| Formula | Space group | System | Method | Calculated largest energy gap near the Fermi level [eV] | Calculated electronic gap between occupied and empty levels [eV] |
|---|---|---|---|---|---|
| In3GaPAs3 | P3m1 | Te substituting for As (next to 3 Ga and 1 In), 1 in 12 | HSE06 hybrid DFT | 0.410 | 0.000 |